DFT results

compound & space group & method & remark & mixing energy relative to K3NaSe2O8 and K3NaTe2O8 in the P-3m1 structure [meV atom⁻¹] \\
\hline
K3NaTeSeO8 & P3m1 & r2SCAN & doubtful: the cell and its end members may not have kept one structure & 5.898 \\